First-principles data

Task: estimate the r²SCAN result for the (010) surface of CdZn3S2Se2 (Cm) (9.9 Å film).
Answer: surface energy γ 0.44 J/m^2